Computed values

Task: estimate the r2SCAN result for 193Ir Mössbauer spectroscopy of SnZnIrCa in C2/m, No. 12.
Answer: Ir Mössbauer isomer shift with respect to iridium metal 0.33 mm/s

Task: estimate the r2SCAN result for Ba4SrCa3 in Pmn21.
Answer: compression modulus 11 GPa

Q: What does r2SCAN give for Ga7AuSr2 in P4mm, No. 99?
A: The N(E_F) with SOC is 0.28 per eV per atom.

Q: What does r2SCAN+U+rVV10 give for C4H12Cu3Mo2N2O10 in P-1, No. 2?
A: The average N Bader charge is -1.11 e, the average H Bader charge is 0.22 e, the average Cu Bader charge is 1.23 e, the average Mo Bader charge is 2.73 e, the average C Bader charge is 0.30 e and the average O Bader charge is -1.08 e.

Task: estimate the r2SCAN result for Ti4Nb4Ir in I4/mmm.
Answer: perceptual lightness L* 82, CIELAB a* 1, color parameter b* 4 and chroma in the CIE L*a*b* colour space 4

Task: estimate the r2SCAN result for Pt2MnSc in Pmmm, No. 47.
Answer: distance between the nearest manganese and platinum atoms 2.75 Å and distance between the nearest scandium and platinum atoms 2.81 Å

Task: estimate the r2SCAN+U result for FeTiIrO6 in P-31c.
Answer: distance between the nearest iridium and oxygen atoms 1.96 Å, distance between the nearest titanium and oxygen atoms 1.96 Å and distance between the nearest iron and oxygen atoms 2.03 Å

Q: What does r2SCAN give for FeSc3La in Pm-3m, No. 221?
A: The EFG V_zz (La) is 0.17 ×10²¹ V/m², the La quadrupolar asymmetry parameter η_Q is 0.00, the unsigned quadrupole coupling constant (QCC) of La is 0.853 MHz, the highest NQR transition frequency for La is 0.183 MHz, the EFG V_zz (Sc) is -5.64 ×10²¹ V/m² and the Sc quadrupolar asymmetry parameter η_Q is 0.00.

Task: estimate the r2SCAN result for InAu2Ti2 in P4/mbm, No. 127.
Answer: perceptual lightness L* 80, CIELAB a* -1, color parameter b* 3 and chroma in the CIE L*a*b* colour space 3

Q: What does r2SCAN give for Ni2MgY2 in Immm, No. 71?
A: The mean Bader atomic volume of yttrium is 17.5 Å^3, the mean Bader atomic volume of magnesium is 8.9 Å^3 and the mean Bader atomic volume of nickel is 27.8 Å^3.

Task: estimate the r2SCAN result for CaO3 in Aea2, No. 41.
Answer: stiffness coefficient c11 97.3 GPa, stiffness coefficient c12 81.8 GPa, stiffness coefficient c13 54.6 GPa, stiffness coefficient c22 128 GPa, stiffness coefficient c23 67.2 GPa and stiffness coefficient c33 114 GPa

Q: What does r2SCAN give for ZrSiAs in Pnma, No. 62?
A: The 4d-projected local density of states at the Fermi level per eV per zirconium atom is 0.66, the 3p-projected local density of states at the Fermi level per eV per silicon atom is 0.29, the 4s-projected local density of states at the Fermi level per eV per arsenic atom is 0.023 and the 4p-projected local density of states at the Fermi level per eV per arsenic atom is 0.28.

Q: What does r2SCAN give for CuIrZr in Cmcm, No. 63?
A: The Cu–Cu nearest-neighbor distance is 2.55 Å, the distance between the nearest iridium and copper atoms is 2.62 Å and the distance between the nearest zirconium and iridium atoms is 2.72 Å.

Q: What does r2SCAN+rVV10 give for NiYRbS3 in P21/m, No. 11?
A: The average Rb Bader charge is 0.83 e, the average Y Bader charge is 2.01 e, the average Ni Bader charge is 0.65 e and the average S Bader charge is -1.16 e.

Q: What does r2SCAN shifted to the HSE06 gap give for KCoAu3(CN)6 in P312?
A: The optical absorption edge at 1 μm⁻¹ (direct transitions only) is 2.89 eV, the calculated absorption onset relative to the band gap is 0.03 eV, the optical absorption edge at 10 μm⁻¹ (direct transitions only) is 3.90 eV, the linear absorption coefficient (direct transitions, 589 nm) is 0.00 per μm and the ideal solar conversion efficiency of a 0.5 micron thick PV cell without phonon-assisted absorption is 3.8 %.

Q: What does HSE06 give for SnCe2O2 in I4/mmm, No. 139?
A: The maximum absolute site-projected moment within Ce spheres is 0.87 μ_B.